formula	space group	system	functional	remark	result
MgLa2TiO6	R-3	-	HSE06 hybrid DFT	-	ΔHf -3.5 eV per atom
y-yttrium disilicate	-	(010) in-plane biaxial strain of -0.5%	DFT (PBEsol)	doubtful	directionally averaged hole effective mass (harmonic mean) 4.081 m_e
TaW2Re4	I4mm	-	PET-MAD-S 1.6 (machine-learned potential)	-	wavenumber of the lowest-lying optical phonon at the Brillouin zone centre (negative if imaginary) 66.83 cm-1
GdCo2Ge2	I4/mmm	-	PBEsol+SOC	-	net magnetization 0.0 Bohr magnetons per atom
Ti3Co2PtSi3	Cm	-	DFT (PBEsol)	-	cell volume per atom 14 Å^3/atom
Cu2TlAlSe4	Aem2	-	TM	doubtful: it includes the strain energy of another functional's geometry	energy per atom referenced to the I-42m atomic arrangement 29.50 meV/atom
orthorhombic silicon diselenide	-	under biaxial strain of +3% in the (001) plane, other dimensions fixed	DFT-LDA	-	wavenumber of the lowest-lying optical phonon at the Brillouin zone centre (negative if imaginary) 38.02 cm-1
Sb2STe2	P2/m	-2% strain applied along the [010] axis	HSE06+D3	-	cell volume per atom 30 Å^3/atom
Y2Mn2Ga2Si	C2/m	-	PET-OMat-S (machine-learned potential)	-	wavenumber of the lowest-lying optical phonon at the Brillouin zone centre (negative if imaginary) 75.61 cm-1
As2O3 (arsenic trioxide)	P-42_1c	-	PET-OMat-S+D3(BJ) (machine-learned potential)	-	elastic stiffness coefficient c11 11.66 GPa; elastic stiffness coefficient c12 13.48 GPa; elastic stiffness coefficient c13 1.26 GPa; elastic stiffness coefficient c33 100.6 GPa; elastic stiffness coefficient c44 8.51 GPa
NaScSn2O6	R3	-	SevenNet-l3i5+D3(BJ) (machine-learned potential)	-	wavenumber of the lowest-lying optical phonon at the Brillouin zone centre (negative if imaginary) 150.8 cm-1
MgBeZn4S6	Cm	-2% uniaxial strain along [100]	r2SCAN meta-GGA	-	directionally averaged hole effective mass (harmonic mean) 0.612 m_e; E_strained − E_unstrained 2.377 meV/atom; uniaxial stress σ (positive in tension) -1.899 GPa